DFT results

ZrNbNi2 (Pm)
functional: DFT (r2SCAN)
shortest Nb–X distance (X in the first shell): 2.603 Å
maximum first-shell bond length around niobium: 2.773 Å

ordered Ta1.5Nb0.5O5 (Pm)
functional: DFT (LDA)
shortest Nb–X distance (X in the first shell): 1.808 Å
maximum first-shell bond length around niobium: 2.190 Å

TiNbGe2Si2 (C2)
functional: DFT (PBE)
shortest Nb–X distance (X in the first shell): 2.625 Å
maximum first-shell bond length around niobium: 2.886 Å

Ti4NbN5 (C2/m)
functional: DFT (PBE)
shortest Nb–X distance (X in the first shell): 2.176 Å
maximum first-shell bond length around niobium: 2.188 Å

LaYNb2O8 (P2)
functional: DFT (r2SCAN)
shortest Nb–X distance (X in the first shell): 1.852 Å

Nb2CN (Pm), -3% biaxial strain in the (100) plane, other dimensions held
functional: DFT (r2SCAN)
remark: doubtful: the k-mesh, or the interpolation on it, may be too coarse
shortest Nb–X distance (X in the first shell): 2.102 Å

NbW3CN3 (Cm)
functional: DFT (PBE)
shortest Nb–X distance (X in the first shell): 2.200 Å
maximum first-shell bond length around niobium: 2.227 Å

baddeleyite-type NbNO (P21/c)
functional: DFT (PBE)
shortest Nb–X distance (X in the first shell): 1.989 Å
maximum first-shell bond length around niobium: 2.209 Å

Ti3NbB4 (Pm)
functional: DFT (PBE)
shortest Nb–X distance (X in the first shell): 2.386 Å
maximum first-shell bond length around niobium: 2.569 Å

ordered Ta0.4Nb0.6N (Cm)
functional: DFT (PBE)
shortest Nb–X distance (X in the first shell): 2.232 Å
maximum first-shell bond length around niobium: 2.245 Å